At the WC level, InGaNSb in No. 160 shows a D(E) averaged from about 0.2 eV below to about 0.2 eV above E$_{F}$ of 0.211 states/eV per atom.